DFT results

When hexagonal Zr₃Cu₄Si₂ (space group P6̄2m) is calculated with r²SCAN, the G-modulus is 84 GPa and the modulus of elasticity is 212 GPa.